## baddeleyite-type HfO₂, hydrogen-titanium pair (Hᵢ–Ti(Hf)), net spin 1 μB at charge 0 and 0 μB at charge -1, in a metastable form at charge 0
r2SCAN results
remark: one charge is never the lowest (negative U); one vibration describes it poorly; from an extrapolated curve; such barriers missed their lab check, and real ones can be far lower
classical electron-capture energy barrier from the crossing of the configuration-coordinate curves, initial charge 0: 0.98 eV
nonradiative electron capture barrier in the Marcus approximation, charge state 0 before capture: 0.17 eV